Computed values

* ordered CdS0.5Se0.5 [Cm], ordered, space group Cm, 44% unlike pairs: DFT-LDA mean atomic volume 26 A^3/atom
* ZrSi3C4 [P3m1]: DFT (PBEsol) mean atomic volume 12 A^3/atom
* ordered Sn0.25Si0.75O2 [P2/m], (001) in-plane biaxial strain of +1.6%: MACE-MPA-0 (machine-learned potential) mean atomic volume 9 A^3/atom
* Cd2AsCl [P3m1]: PET-OMAD-S+D3(BJ) (machine-learned potential) mean atomic volume 27 A^3/atom